formula, space group, theory, resistivity times mean free path along worst axis [×10⁻¹⁶ Ω m²]
Zr5Rh4Pd, P4/mmm, r2SCAN, 16.9